Calculated properties

When atomic hydrogen adsorbed on ruthenium (10-15) with hydrogen preadsorbed at 11.8 atoms/nm² (surface cell area 1.69 nm²) is calculated with r2SCAN+rVV10//rev-vdW-DF2 (remark: the same calculation in rev-vdW-DF2 missed its lab check on clean surfaces), the formation energy w.r.t. H2 gas is -0.47 eV.

When interstitial-type Ga defect near the boundary of non-crystalline Al2O3 on non-crystalline InGaZn4O7 (1.0 Å into the amorphous InGaZn4O7 from interface 1, bonded to 5 O at charge +3, bonded to 3 O + 1 Zn at charge +1, Fermi level at the VBM of amorphous InGaZn4O7, against α-Ga) is calculated with r²SCAN (remark: one site in one model; includes a wider rearrangement of the stack; the defect moves or rebonds away from this site; not checked against measurements), the formation energy for a defect charge of +3 is -5.24 eV, the formation energy for a defect charge of +2 is -2.41 eV and the formation energy for a defect charge of +1 is -1.16 eV.

We ran r2SCAN+rVV10//rev-vdW-DF2 on the CH3CHCHC–TiSi2(131) adsorption system (Strukturbericht C54 substrate, Si/Ti termination, Miller indices in the a < b < c setting) (remark: the same calculation in rev-vdW-DF2 missed its lab check) and found that its E_f (vs. CH4(g), H2(g)) is 3.37 eV.

We ran optB88-vdW//rev-vdW-DF2 on CHCHC adsorbed on Ir(100) (remark: the same calculation in rev-vdW-DF2 missed its lab check) and found that its E_f (vs. CH4(g), H2(g)) is 2.69 eV.